At the B3LYP-D4/C-PCM level, the second transition state in the aqueous cleavage of the Ge-Ge bond of GeH(OH)2-GeH3 (a cluster model of germanium) by HF (3 further explicit waters, etchant at 1 mol/L, associative path; at this point: Ge-Ge breaks) shows a Ge-Ge distance (bond to the leaving group) of 3.572 Å and a magnitude of the imaginary frequency of 48 cm-1.
At the B3LYP-D4/C-PCM level, the intermediate in the aqueous cleavage of the Ge-Ge bond of GeH2(GeH3)-GeH3 (a cluster model of germanium) by water (helped by ethylenediamine) (3 further explicit waters, etchant at 1 mol/L, direct path with no adduct; at this point: with the bond broken and a new group on the center) shows a Ge-Ge distance (bond to the leaving group) of 4.483 Å, a Ge-O distance (new bond) of 1.840 Å and an angle between the new bond and the bond to the leaving group of 41 degrees.